Calculated properties

Crystal & Symmetry & Method & Result \\
\hline
MgMnCo4Au2N2 & I4/mmm, no. 139 & PBEsol & elastic constant C13 115.0 GPa; elastic constant C33 307.3 GPa; elastic constant C44 67.16 GPa; maximum local spin moment 2.614 μB; isotropic Poisson ratio (VRH) 0.309; longitudinal sound speed in the polycrystalline material 5.408 km s⁻¹ \\
ZrGeC2 & P3m1, no. 156 & PBEsol & elastic constant C13 111.2 GPa; elastic constant C33 214.7 GPa; elastic constant C44 36.33 GPa; isotropic Poisson ratio (VRH) 0.338; longitudinal sound speed in the polycrystalline material 6.323 km s⁻¹; isotropic aggregate VS 3.131 km s⁻¹ \\
TaRu2Cu & I-4m2 & PBEsol & elastic constant C13 206.8 GPa; elastic constant C33 376.4 GPa; elastic constant C44 127.6 GPa; unscreened plasma energy averaged over polarisation directions 3.885 eV; intraband plasma energy for polarisation parallel to the basal plane 4.117 eV; bare c-axis plasma frequency ωp,c 3.372 eV \\
ZnInPS & R3m, no. 160 & PBEsol & elastic constant C13 40.53 GPa; elastic constant C33 127.5 GPa; elastic constant C44 27.00 GPa; isotropic Poisson ratio (VRH) 0.302; longitudinal sound speed in the polycrystalline material 4.949 km s⁻¹; isotropic aggregate VS 2.636 km s⁻¹ \\
InAl2P2As & I-4m2, no. 119 & LDA & elastic constant C13 59.17 GPa; elastic constant C33 113.2 GPa; elastic constant C44 53.64 GPa; isotropic Poisson ratio (VRH) 0.274; HV (empirical estimate) 6.248 GPa; longitudinal sound speed in the polycrystalline material 5.922 km s⁻¹ \\
KTlS & P3m1 & N12 & elastic constant C13 8.87 GPa; elastic constant C33 21.29 GPa; elastic constant C44 6.09 GPa; isotropic Poisson ratio (VRH) 0.289; longitudinal sound speed in the polycrystalline material 2.209 km s⁻¹; isotropic aggregate VS 1.203 km s⁻¹ \\
Ni2AuGa & P4/mmm & HSE06 & elastic constant C13 150.6 GPa; elastic constant C33 238.5 GPa; elastic constant C44 107.4 GPa; isotropic Poisson ratio (VRH) 0.314; longitudinal sound speed in the polycrystalline material 4.751 km s⁻¹; isotropic aggregate VS 2.476 km s⁻¹ \\
K2PbSnP2 (potassium lead tin phosphide) & P3m1, no. 156 & PBEsol & elastic constant C13 15.21 GPa; elastic constant C33 39.45 GPa; elastic constant C44 15.12 GPa; isotropic Poisson ratio (VRH) 0.243; longitudinal sound speed in the polycrystalline material 3.423 km s⁻¹; isotropic aggregate VS 1.995 km s⁻¹ \\
NaAu2Cl3 (sodium gold chloride) & I4/mmm, no. 139 & PBEsol & elastic constant C13 33.18 GPa; elastic constant C33 156.7 GPa; elastic constant C44 3.49 GPa; isotropic Poisson ratio (VRH) 0.373 \\
VRu2Zn intermetallic & P4/mmm, no. 123 & HSE06 & elastic constant C13 179.6 GPa; elastic constant C33 289.8 GPa; elastic constant C44 100.5 GPa; isotropic Poisson ratio (VRH) 0.310; longitudinal sound speed in the polycrystalline material 6.133 km s⁻¹; isotropic aggregate VS 3.218 km s⁻¹ \\
Ti3Zn2Ge & P4/mmm & PBEsol & elastic constant C13 94.27 GPa; elastic constant C33 193.1 GPa; elastic constant C44 87.47 GPa; maximum local spin moment 0.091 μB; unscreened plasma energy averaged over polarisation directions 4.241 eV; intraband plasma energy for polarisation parallel to the basal plane 4.840 eV \\
Ca2Rh3Li intermetallic & R-3m, no. 166 & PBEsol & elastic constant C13 44.43 GPa; elastic constant C33 134.5 GPa; elastic constant C44 25.44 GPa; maximum local spin moment 0.260 μB; isotropic Poisson ratio (VRH) 0.350; longitudinal sound speed in the polycrystalline material 4.677 km s⁻¹ \\